With HSEsol, we obtain for a neutral H interstitial in WMo3S6Se2 (Imm2) (24-atom cell) (remark: doubtful) a theoretical largest energy gap near the Fermi level of 0.885 eV, a total spin magnetic moment of the cell of 0.500 μB and a maximum local spin moment of 0.122 μB.
With MS-PBEl, we obtain for a sheet of AlAsSiS (P3m1) (3 layers) a CBM effective mass of 0.73 m_0.
Calculations on a (100)-oriented surface of Hg2BeTe3 (Cmc21) (t_film = 19.6 Å) with DFT-HSE06 yield an ionization potential of 5.37 eV.
With PET-OMAD-S (machine-learned potential), we obtain for a neutral W vacancy (site 2 of 3) in Nb11W5 (Pm-3m) (32-atom cell, W-rich) a formation energy E_f of 2.75 eV.
Calculations on a (100)-oriented surface of PtIr8 (I4/mmm) (t_film = 12.2 Å) with DFT-r2SCAN yield a theoretical bandgap energy of 0.00 eV.
With r2SCAN+SOC, we obtain for a neutral Hf-on-Rh antisite defect (Hf_Rh) in RhZrHf2 (P4/mmm) (32-atom supercell, elemental reference states) (remark: doubtful: it includes the strain energy of another functional's geometry) a formation energy E_f of 3.09 eV.
With DFT-PBEsol, we obtain for the (10-10) surface of HfNiGe (P63mc) (10.5 Å film) a WF of 4.92 eV.
Calculations on a 2D slab of CrTa2S5Se (Cm) (number of layers: 1) with HSE06+D3(BJ) yield a net magnetization of 0.22 μB per atom.
With MACE-MPA-0 (machine-learned potential), we obtain for a (110)-oriented surface of NbTi2Sb (P4/mmm) (t_film = 7.3 Å) a surface energy σ of 1.30 J m-2.
Calculations on Pd5Ag2Au (Cmmm) with DFT-HSE06 yield a theoretical bandgap energy of 0.00 eV.
With DFT-HSE06, we obtain for a (010)-oriented surface of InZnGeAs3 (Cm) (t_film = 6.1 Å) an ionization potential of 5.31 eV.
With SevenNet-l3i5 (machine-learned potential), we obtain for Cu-site Pb (Pb_Cu) in GaInCuAgSe4 (I-4) (sublattice concentration 1/4) a ΔE_sub of 0.27 eV.
With PET-OMat-S (machine-learned potential), we obtain for the neutral Cu vacancy (Vac_Cu) (site 1 of 2) in VCu3S4 (I-42m) (32-atom supercell, elemental reference states) a formation energy E_f of 0.75 eV.
Calculations on Al5RhCa (P4/mmm) with PBEsol+DMFT yield a max. long-lived d moment (PM state) of 0.043 μB and a maximum instantaneous local moment of a d shell of 1.096 μB.
Calculations on BiAsSe3 (R3m) with rVV10 yield a Voigt–Reuss–Hill shear modulus of 23.13 GPa, an E_VRH of 58.40 GPa, an elastic modulus C11 of 87.09 GPa, an elastic modulus C12 of 28.79 GPa and an elastic modulus C13 of 26.15 GPa.
With PET-OMAD-S (machine-learned potential), we obtain for a neutral Ta-on-Si antisite (site 3 of 4) in TaSi2C3 (Cm) (36-atom cell, from the pure elements) a formation energy E_f of 1.66 eV.
Calculations on a neutral F vacancy (next to 2 Li and 1 Mn) in Li2MnF5 (C2/c) (32-atom cell, from the pure elements) with AM05 (remark: doubtful: it includes the strain energy of another functional's geometry) yield a formation energy E_f of 4.06 eV.
With DFT-r2SCAN, we obtain for a (11-20)-oriented surface of Ru3Nb2Ti (P-3m1) (t_film = 4.4 Å) a WF of 4.37 eV.
Calculations on a (110)-oriented surface of Ba2CdAsBi (Cmc21) (t_film = 13.7 Å) with DFT-HSE06 yield an electron affinity (EA) of 1.96 eV.
Calculations on a (101)-oriented surface of Ag4HfSc (P4/mmm) (t_film = 13.0 Å) with DFT-HSE06 yield a WF of 4.28 eV.
Calculations on Pt2CoFeO6 (Cmmm) with LDA+SOC yield a net magnetization of 0.49 μB per atom.
With MS-B86bl, we obtain for Al4ScLa (F-43m) an electronic DOS in a window of about ±0.4 eV centered on the Fermi energy of 0.596 states/eV per atom.
Calculations on the (100) surface of PuRu2Si2 (I4/mmm) (4.1 Å film) with DFT-PBEsol yield a ⟨d_NN⟩ of 2.476 Å, a geometric slab thickness excluding atomic radii of 2.296 Å and a closest atom–atom distance of 2.349 Å.
Calculations on the (010) surface of W3CrB4 (Imm2) (7.7 Å film) with DFT (LDA) yield a net magnetization of 0.10 μB per atom.